Computed values

the aqueous cleavage of the Si-Ge bond of SiH2(OH)-Ge(GeH3)3 (a cluster model of SiGe) by HF2⁻, 3 further explicit waters, etchant at 1 mol/L, associative path
functional: r2SCAN-D4/SMD//B3LYP-D4
remark: this method missed its lab check
G_rel of the reactant complex (RC) at 25 °C, with the infinitely separated reactants set to zero: 15.6 kJ/mol
ΔG(separated reactants → TS1) for Si-F formation with 2 H transfers at 25 °C: 46.1 kJ/mol
Gibbs free energy of the first intermediate (adduct) relative to the separated reactants at 25 °C: 32.4 kJ/mol
second-intermediate free energy referenced to the free reactants (bond broken, entering group bonded to the centre, 25 °C): 3.9 kJ/mol
Gibbs energy ΔG of transition state 3 (hydrogen transfer step) with respect to infinitely separated reactants at 25 °C: 2.8 kJ/mol
free energy of the product complex with respect to the isolated reactants at 25 °C: -72.8 kJ/mol

[Al(NO₃)(OH)(H₂O)₄]+ in water, octahedral, singlet, ligand bound by 1 O; ligand, in any protonation state: nitrate
functional: ωB97M-V/SMD//B3LYP-D4 with 12 explicit outer waters
sum of IAO charges on the outer-shell water molecules: 0.44 e

hydroxylated α-Al2O3(0001), with 15.3 bridging OH per nm², band of the bend of OH bonded to two Al and Mo (2 modes per cell) at the reacting site after the step O-H* + O-MoF5* → (O)2MoF4* + HF (earlier: MoF6 binds at O-H and loses F as HF), 1.4 nm² cell
functional: r2SCAN+rVV10
remark: such values missed their lab check in r2SCAN+rVV10; the product may have lower forms; less sure, as it couples to atoms that were held
mean harmonic wavenumber weighted by IR intensity: 688 cm⁻¹

HfO₂:Si in the polar orthorhombic phase at 12.5% cation substitution, the dopants filling adjacent (100) cation planes in turn, no applied stress, Hf₂₈Si₄O₆₄ model cell, single-domain crystal, axis convention: 1 the longest axis, 3 parallel to P on the fluorite-referenced branch
functional: DFT-HSE06
remark: not checked against measurements
piezoelectric coefficient d33: -1.4 pm/V
piezoelectric coefficient d31: -4.7 pm/V
piezoelectric coefficient d32: -0.9 pm/V
piezoelectric coefficient d15: -4.3 pm/V
piezoelectric coefficient d24: 7.4 pm/V
d33,f of a substrate-clamped film along the c axis: -2.89 pm/V